DFT results

tetragonal Ag4Sc5Zn(101) slab in P4/mmm, no. 123, 6.6 Å film
functional: SOGGA
remark: doubtful
density of states within about 0.2 eV of the Fermi energy: 1.049 states/eV per atom

WSTe in F-43m, (110) surface, 9.0 Å film
functional: v2-sregTM
density of states within about 0.2 eV of the Fermi energy: 0.429 states/eV per atom

L12 Rh3Sc(111) slab, 9.0 Å film
functional: HSE06
density of states within about 0.2 eV of the Fermi energy: 0.571 states/eV per atom

orthorhombic TiZn6Zr5(010) slab in Cmmm, no. 65, 6.9 Å film
functional: PBEsol
remark: doubtful
density of states within about 0.2 eV of the Fermi energy: 0.990 states/eV per atom

Ba2GePd, film, in (11-20) orientation,, about 9 Å thick (on the ordered crystal's own axes), with Pt for the outermost Pd
functional: r2SCAN
density of states within about 0.2 eV of the Fermi energy: 0.916 states/eV per atom

orthorhombic Co2Hf2Zn(100) slab in Immm, no. 71, 8.0 Å film
functional: HSE06
density of states within about 0.2 eV of the Fermi energy: 0.504 states/eV per atom

Ti2FeCoSb2 in R3m, (11-20) surface, 4.1 Å film
functional: PBEsol
density of states within about 0.2 eV of the Fermi energy: 0.601 states/eV per atom
spin polarization around the Fermi energy: -24.60 %
maximum site-projected spin moment: 0.751 Bohr magnetons

orthorhombic PdZn5(110) slab in Amm2, no. 38, 5.8 Å film
functional: rev-vdW-DF2
remark: doubtful
density of states within about 0.2 eV of the Fermi energy: 0.441 states/eV per atom

rhombohedral CoCu3Ni3 in R3m, no. 160
functional: GAM
density of states within about 0.2 eV of the Fermi energy: 0.984 states/eV per atom
spin polarization around the Fermi energy: -70.39 %
maximum site-projected spin moment: 1.800 Bohr magnetons

monoclinic Co2La6N in C2/m, no. 12
functional: r2SCAN+rVV10+SOC
density of states within about 0.2 eV of the Fermi energy: 0.842 states/eV per atom

tetragonal Ag3Pd4 in I4/mmm, no. 139
functional: r2SCAN+D3(BJ)-ATM
density of states within about 0.2 eV of the Fermi energy: 0.727 states/eV per atom

orthorhombic TiSe (titanium(II) selenide) in Pnma, no. 62, (110) surface, 4.5 Å film
functional: r2SCAN
density of states within about 0.2 eV of the Fermi energy: 1.049 states/eV per atom